surface pair a-Si<sub>3</sub>N<sub>4</sub> (NH<sub>2</sub> at 4.3 nm⁻², NH at 4.3 nm⁻²) versus a-SiO<sub>2</sub> (OH at 4.1 nm⁻²), initial uptake of bis(tert-butylimido)bis(dimethylamido)molybdenum with no inhibitor, p<sub>precursor</sub> = 10 Pa / transition-state theory on r²SCAN+rVV10 (no better than guessing on published processes) (remark: this method missed its lab check on sticking probabilities; first steps on ideal surfaces, not a film's selectivity; one patch of a glass that a learned potential made; the slab has a lower form; this approach missed its lab check on selectivity; uptake on SiO2 may be too high) / difference in log10 uptake rate between Si<sub>3</sub>N<sub>4</sub> and SiO<sub>2</sub> (150 °C, first minus second) -4.6 / difference in log10 uptake rate between Si<sub>3</sub>N<sub>4</sub> and SiO<sub>2</sub> (250 °C, first minus second) -5.5 / difference in log10 uptake rate between Si<sub>3</sub>N<sub>4</sub> and SiO<sub>2</sub> (350 °C, first minus second) -6.0